- MnFeSi8 in No. 65: HSE12 (remark: doubtful) alloy formation enthalpy from the I4/mmm parent compounds FeSi4 and MnSi4 -0.182 meV atom⁻¹